{"compound": "HgInCl", "space_group": "I4/mmm, tetragonal", "system": "indium-site lead (PbIn), 1 out of 10", "method": "r2SCAN+rVV10", "unit-cell edge length a [angstrom]": 4.327, "lattice constant c [angstrom]": 17.63, "⟨dNN⟩ (dopant site, 9-fold coordination) [angstrom]": 3.161, "volume change per atom [%]": 0.039}